## a 6-atom Pd cluster on a free monolayer of MoS2, with one top S in 16 missing, lowest form found, unreacted with the surface
r²SCAN+rVV10 results
remark: this method missed its lab check
energy released per atom on forming the adsorbed cluster from free gas-phase atoms (positive if exothermic): 3.43 eV

## adsorbed niobium cluster of 5 atoms on graphene, putative global minimum, unreacted with the surface
rev-vdW-DF2 results
remark: the same calculation in r2SCAN+rVV10 missed its lab check; the program warned about an electronic state
energy released per atom on forming the adsorbed cluster from free gas-phase atoms (positive if exothermic): 4.77 eV